| Formula | Space group | Theory | Density of states within about 0.2 eV of the Fermi level [states/eV per atom] |
|---|---|---|---|
| scandium hafnium arsenide (ScHfAs) | P4/nmm, tetragonal | DFT-HSE06 | 0.556 |